r2SCAN meta-GGA run on Pd3Pt2Zn3 (Immm) finished: ρλ product along the least favorable axis = 15.5 ×10⁻¹⁶ Ω m²
r2SCAN meta-GGA run on Sc2NiAl (P4/mmm) finished: ρλ product along the least favorable axis = 34.6 ×10⁻¹⁶ Ω m²
r2SCAN meta-GGA run on CaYGa6 (Pmm2) finished: ρλ product along the least favorable axis = 31.2 ×10⁻¹⁶ Ω m²
r2SCAN meta-GGA run on ScHf2Fe4Ge4 (Immm) finished: ρλ product along the least favorable axis = 34.6 ×10⁻¹⁶ Ω m²
r2SCAN+rVV10 run on CoPt3Bi8 (P2/m) finished: ρλ product along the least favorable axis = 32.9 ×10⁻¹⁶ Ω m²
r2SCAN meta-GGA run on In₂Mg₇Pd (#15) finished: ρλ product along the least favorable axis = 20.9 ×10⁻¹⁶ Ω m²
r2SCAN meta-GGA run on CuGe₃Sc₃ (#12) finished: ρλ product along the least favorable axis = 48.1 ×10⁻¹⁶ Ω m²
r2SCAN+rVV10 run on PaSb₂ (#129) finished: ρλ product along the least favorable axis = 116 ×10⁻¹⁶ Ω m²
r2SCAN meta-GGA run on GeMoPt₂Si₂ (#26) finished: ρλ product along the least favorable axis = 54.2 ×10⁻¹⁶ Ω m²
r2SCAN meta-GGA run on Hf₄MgN₅ (#87) finished: ρλ product along the least favorable axis = 17.1 ×10⁻¹⁶ Ω m²
r2SCAN meta-GGA run on Au₁₂Ca (#139) finished: ρλ product along the least favorable axis = 18.4 ×10⁻¹⁶ Ω m²
r2SCAN meta-GGA run on ThCoSi3 (I4mm) finished: ρλ product along the least favorable axis = 32.5 ×10⁻¹⁶ Ω m²